* silylation channel of the gas-phase SiH$_{2}$I$_{2}$ + SiH$_{2}$Cl$_{2}$ reaction leading to SiHCl$_{2}$SiHI$_{2}$ + H$_{2}$: r²SCAN-D4//ωB97X-D3(BJ) (remark: not checked against measurements) activation enthalpy at 298 K relative to the separated reactants on the singlet surface 236.2 kJ/mol
* the gas-phase ligand exchange SiH3F + BH3 → SiH4 + BH2F: ωB97M-V//ωB97X-D3(BJ) (remark: not checked against measurements) activation enthalpy at 298 K relative to the separated reactants on the singlet surface 45.2 kJ/mol
* the gas-phase protolysis Zr(CH3O)2Cl2 + CH3OH → Zr(CH3O)3Cl + HCl: PW6B95-D3(BJ)//ωB97X-D3(BJ) (remark: the same calculation in ωB97M-V missed its lab check on activation energies; the saddle lies below the separated products) activation enthalpy at 298 K relative to the separated reactants on the singlet surface 12.2 kJ/mol
* gas-phase reaction of Pt(CH$_{3}$)$_{2}$(CO)$_{2}$ with H$_{2}$O giving the oxidative-addition product PtH(CH$_{3}$)$_{2}$(OH)(CO)$_{2}$: CCSD(T)//ωB97X-D3(BJ) (remark: the same calculation in ωB97M-V missed its lab check on activation energies; its basis overbinds saddles with such heavy atoms, so the barrier is probably too low) activation enthalpy at 298 K relative to the separated reactants on the singlet surface 277.2 kJ/mol
* gas-phase protolysis Ir(MeCp)(cod) + N2H4 → Ir(NH2NH)(cod) + MeCpH, MeCpH: 1-methylcyclopentadiene, cod: 1,5-cyclooctadiene: ωB97M-V//ωB97X-D3(BJ) (remark: this method missed its lab check on activation energies; the saddle lies below the separated products) activation enthalpy at 298 K relative to the separated reactants on the singlet surface 135.3 kJ/mol
* protonolysis reaction In(CH$_{3}$O)(CH$_{3}$)$_{2}$(g) + CH$_{3}$OH(g) → In(CH$_{3}$O)$_{2}$(CH$_{3}$)(g) + CH$_{4}$(g): ωB97M-V//ωB97X-D3(BJ) (remark: this method missed its lab check on activation energies) activation enthalpy at 298 K relative to the separated reactants on the singlet surface 52.1 kJ/mol
* abstraction reaction Ni(dmap)2 + CH$_{3}$ -> Ni(CH$_{3}$N(CH$_{3}$)CHCH(CH$_{3}$)O)(dmap) + CH$_{4}$ (gas phase), dmap: 1-dimethylamino-2-propoxide: PBE0-D3(BJ)//ωB97X-D3(BJ) (remark: the same calculation in ωB97M-V missed its lab check on activation energies) enthalpy of the doublet transition state relative to the separated reactants at 298 K 28.5 kJ/mol
* the gas-phase protolysis MoCl5 + HBr → MoBrCl4 + HCl: CCSD(T)//ωB97X-D3(BJ) (remark: the same calculation in ωB97M-V missed its lab check on activation energies; its basis overbinds saddles with such heavy atoms, so the barrier is probably too low) enthalpy of the doublet transition state relative to the separated reactants at 298 K 16.2 kJ/mol
* protonolysis reaction SiH$_{2}$FN(CH$_{3}$)$_{2}$(g) + HF(g) → SiHF$_{2}$N(CH$_{3}$)$_{2}$(g) + H$_{2}$(g): ωB97M-V//ωB97X-D3(BJ) (remark: this method missed its lab check on activation energies) activation enthalpy at 298 K relative to the separated reactants on the singlet surface 96.1 kJ/mol
* protonolysis reaction GeCl$_{4}$(g) + HN(CH$_{3}$)$_{2}$(g) → GeCl$_{3}$N(CH$_{3}$)$_{2}$(g) + HCl(g): CCSD(T)//ωB97X-D3(BJ) (remark: the same calculation in ωB97M-V missed its lab check on activation energies; the saddle lies below the separated products; its basis overbinds saddles with such heavy atoms, so the barrier is probably too low) activation enthalpy at 298 K relative to the separated reactants on the singlet surface 18.9 kJ/mol
* protonolysis reaction Si(OCH$_{3}$)$_{4}$(g) + PH$_{3}$(g) → CH$_{3}$OSi(OCH$_{3}$)(PH$_{2}$)OCH$_{3}$(g) + CH$_{3}$OH(g): PBE0-D3(BJ)//ωB97X-D3(BJ) (remark: the same calculation in ωB97M-V missed its lab check on activation energies) activation enthalpy at 298 K relative to the separated reactants on the singlet surface 191.3 kJ/mol
* gas-phase ligand exchange SiH$_{2}$Br$_{2}$ + SiH$_{4}$ → 2 SiH$_{3}$Br: r²SCAN-D4//ωB97X-D3(BJ) (remark: not checked against measurements) activation enthalpy at 298 K relative to the separated reactants on the singlet surface 159.4 kJ/mol
* the gas-phase protolysis VOCl3 + HCOOH → VO(HCOO)Cl2 + HCl: ωB97M-V//ωB97X-D3(BJ) (remark: this method missed its lab check on activation energies) activation enthalpy at 298 K relative to the separated reactants on the singlet surface 27.1 kJ/mol
* exchange reaction WH(CH$_{3}$)$_{5}$(g) + AlH$_{3}$(g) → WH$_{2}$(CH$_{3}$)$_{4}$(g) + AlH$_{2}$(CH$_{3}$)(g): PW6B95-D3(BJ)//ωB97X-D3(BJ) (remark: not checked against measurements; the saddle lies below the separated products) activation enthalpy at 298 K relative to the separated reactants on the singlet surface -127.9 kJ/mol
* exchange reaction WCl$_{5}$(g) + GeH$_{4}$(g) → WHCl$_{4}$(g) + GeH$_{3}$Cl(g): ωB97M-V//ωB97X-D3(BJ) (remark: not checked against measurements; strong spin-orbit coupling is left out) enthalpy of the doublet transition state relative to the separated reactants at 298 K 66.9 kJ/mol
* abstraction reaction SiH$_{2}$Cl$_{2}$ + GeH$_{3}$ → SiH$_{2}$Cl + GeH$_{3}$Cl in the gas phase: PW6B95-D3(BJ)//ωB97X-D3(BJ) (remark: the same calculation in ωB97M-V missed its lab check on activation energies) enthalpy of the doublet transition state relative to the separated reactants at 298 K 77.1 kJ/mol
* protonolysis reaction SiH$_{3}$N(CH$_{3}$)$_{2}$(g) + CH$_{3}$CH$_{2}$OH(g) → SiH$_{3}$OCH$_{2}$CH$_{3}$(g) + HN(CH$_{3}$)$_{2}$(g): PW6B95-D3(BJ)//ωB97X-D3(BJ) (remark: the same calculation in ωB97M-V missed its lab check on activation energies) activation enthalpy at 298 K relative to the separated reactants on the singlet surface 54.9 kJ/mol
* gas-phase oxidative addition Pt(CH3)2(cod) + HBr → PtH(CH3)2(cod)Br, cod: 1,5-cyclooctadiene: ωB97M-V//ωB97X-D3(BJ) (remark: this method missed its lab check on activation energies) activation enthalpy at 298 K relative to the separated reactants on the singlet surface 72.6 kJ/mol
* protonolysis reaction Ti(CH$_{3}$O)Cl$_{3}$(g) + CH$_{3}$OH(g) → Ti(CH$_{3}$O)$_{2}$Cl$_{2}$(g) + HCl(g): r²SCAN-D4//ωB97X-D3(BJ) (remark: the same calculation in ωB97M-V missed its lab check on activation energies) activation enthalpy at 298 K relative to the separated reactants on the singlet surface 5.2 kJ/mol
* the gas-phase ligand exchange SiF4 + SiH(CH3)3 → SiHF3 + SiF(CH3)3: PBE0-D3(BJ)//ωB97X-D3(BJ) (remark: not checked against measurements) activation enthalpy at 298 K relative to the separated reactants on the singlet surface 136.0 kJ/mol
* homogeneous gas reaction CrO$_{2}$Cl$_{2}$ + SiF$_{2}$ → CrO$_{2}$(SiClF$_{2}$)Cl (bond insertion): PW6B95-D3(BJ)//ωB97X-D3(BJ) (remark: the same calculation in ωB97M-V missed its lab check on activation energies) activation enthalpy at 298 K relative to the separated reactants on the singlet surface 7.7 kJ/mol
* the gas-phase protolysis MoO2(acac)2 + CH3OH → MoO2(CH3O)(acac) + Hacac, Hacac: acetylacetone (enol), acac: acetylacetonate: PW6B95-D3(BJ)//ωB97X-D3(BJ) (remark: the same calculation in ωB97M-V missed its lab check on activation energies; the saddle lies below the separated products) activation enthalpy at 298 K relative to the separated reactants on the singlet surface -11.0 kJ/mol
* gas-phase oxygen transfer Ir(Me-amd)(CO) + N2O → IrO(Me-amd)(CO) + N2, Me-amd: N,N'-dimethylacetamidinate: PW6B95-D3(BJ)//ωB97X-D3(BJ) (remark: the same calculation in ωB97M-V missed its lab check on activation energies; strong spin-orbit coupling is left out; a far lower saddle may exist) activation enthalpy at 298 K relative to the separated reactants on the singlet surface 1.5 kJ/mol
* the gas-phase protolysis MoH2Cp2 + HN(CH3)2 → MoH(N(CH3)2)Cp2 + H2: PBE0-D3(BJ)//ωB97X-D3(BJ) (remark: the same calculation in ωB97M-V missed its lab check on activation energies) activation enthalpy at 298 K relative to the separated reactants on the singlet surface 268.6 kJ/mol
* O + Zn(C$_{2}$H$_{5}$)$_{2}$ → OH + Zn(CH$_{3}$CH)(C$_{2}$H$_{5}$) (abstraction, gas phase): ωB97M-V//ωB97X-D3(BJ) (remark: this method missed its lab check on activation energies; the saddle lies below the separated products) ΔH‡(298 K) relative to separated reactants on the triplet surface -91.5 kJ/mol
* the gas-phase ligand exchange WH2Cp2 + TiCl4 → WHCp2Cl + TiHCl3: PBE0-D3(BJ)//ωB97X-D3(BJ) (remark: not checked against measurements; the saddle lies below the separated products) activation enthalpy at 298 K relative to the separated reactants on the singlet surface 77.4 kJ/mol
* the gas-phase protolysis BHBr2 + H2 → BH2Br + HBr: PBE0-D3(BJ)//ωB97X-D3(BJ) (remark: the same calculation in ωB97M-V missed its lab check on activation energies) activation enthalpy at 298 K relative to the separated reactants on the singlet surface 99.2 kJ/mol
* gas-phase oxygen transfer Rh(acac)(cod) + N2O → RhO(acac)(cod) + N2, acac: acetylacetonate, cod: 1,5-cyclooctadiene: r²SCAN-D4//ωB97X-D3(BJ) (remark: the same calculation in ωB97M-V missed its lab check on activation energies; spin-contaminated; a far lower saddle may exist) activation enthalpy at 298 K relative to the separated reactants on the singlet surface 134.7 kJ/mol
* protonolysis reaction GeH$_{4}$(g) + HBr(g) → GeH$_{3}$Br(g) + H$_{2}$(g): CCSD(T)//ωB97X-D3(BJ) (remark: the same calculation in ωB97M-V missed its lab check on activation energies; its basis overbinds saddles with such heavy atoms, so the barrier is probably too low) activation enthalpy at 298 K relative to the separated reactants on the singlet surface 171.0 kJ/mol
* exchange reaction WH$_{2}$(CH$_{3}$)$_{4}$(g) + SiH$_{4}$(g) → WH$_{3}$(CH$_{3}$)$_{3}$(g) + SiH$_{3}$CH$_{3}$(g): PW6B95-D3(BJ)//ωB97X-D3(BJ) (remark: not checked against measurements; part of the path wasn't followed, so the barrier may be higher) activation enthalpy at 298 K relative to the separated reactants on the singlet surface 31.9 kJ/mol
* protonolysis reaction SiH$_{2}$ClN(CH$_{3}$)$_{2}$(g) + HCl(g) → SiHCl$_{2}$N(CH$_{3}$)$_{2}$(g) + H$_{2}$(g): PBE0-D3(BJ)//ωB97X-D3(BJ) (remark: the same calculation in ωB97M-V missed its lab check on activation energies) activation enthalpy at 298 K relative to the separated reactants on the singlet surface 111.2 kJ/mol
* gas-phase reaction of Mo(CH$_{2}$CHCHCH$_{2}$)$_{2}$ with NH$_{3}$ giving the oxidative-addition product MoH(CH$_{2}$CHCHCH$_{2}$)$_{2}$(NH$_{2}$): ωB97M-V//ωB97X-D3(BJ) (remark: this method missed its lab check on activation energies) ΔH‡(298 K) relative to separated reactants on the triplet surface 74.5 kJ/mol